Simulation summary

Formula, Case, Functional, Remark, Result
bare (100)-oriented copper surface, "ordered monolayer of the carboxylic acid C5H10O2 (R-COOH → RCOO* + ½ H2, R = butyl)", BEEF-vdW on rev-vdW-DF2 geometries, this kind of calculation missed its lab check, "packing density with the lowest energy per molecule among 3.94, 4.51 and 5.26 4.51 molecules/nm²"
bare anatase TiO2(101), "ordered monolayer of the carboxylic acid C9H18O2 (R-COOH → RCOO* + H*, R = octyl, H* on a surface anion)", BEEF-vdW on rev-vdW-DF2 geometries, "this kind of calculation missed its lab check; at one density or more, protons moved, so the layer isn't quite the equation's product", "packing density with the lowest energy per molecule among 2.58, 3.45 and 5.17 3.45 molecules/nm²"